Within SCAN, orthorhombic Hf2TiVO8 (Pmm2) (4.5 GPa) is found to have a calculated VBM–CBM gap of 0.00 eV. orthorhombic PbSnMgTe3 (Imm2) (ε_biax = +3% in the (100) plane, all other strains zero) was studied in GW (G0W0 from HSE06), where its calculated lowest direct band-gap energy E_dir equals 1.419 eV. cubic NaBa2O6At (Fm-3m) was studied in DFT (PBEsol), where its E_f equals -1.83 eV per atom. tetragonal BaNb5O8 (P4/m) was studied in DFT (PBEsol), where its elastic constant C33 equals 537.7 GPa, its elastic constant C44 equals 81.08 GPa, its ν (Hill average) equals 0.279, its isotropic aggregate V_P equals 6.805 km/s, its isotropic aggregate V_S equals 3.767 km/s and its Debye temperature Θ_D from the average sound velocity equals 536.1 K. CaRuO4 (I41/amd) (-3% biaxial strain in the (001) plane, other dimensions held) was studied in MACE-MPA-0 (machine-learned potential), where its energy relative to the unstrained structure equals 15.43 meV/atom and its direction-averaged in-plane stress σ_ip (positive for tension) equals -5.958 GPa. Within HSE03, bcc platinum is found to have a DOS near E_F (about ±0.2 eV) of 0.768 states/eV per atom and a ⟨v_F⟩ of 8.613 10⁵ m/s. Ce2IrRh5B2 (I4/mmm) was studied in optPBE-vdW, where its net magnetization equals 0.03 μB/atom. Within DFT (PBEsol), Ti2NiAl2 (R3m) is found to have a mass per unit volume of 4.610 g/cm^3, a mean NN distance of 2.630 angstrom, a lattice constant a of 2.836 angstrom and a mean distance d_avg of the 6 nearest atoms from the Ni site of 2.525 angstrom.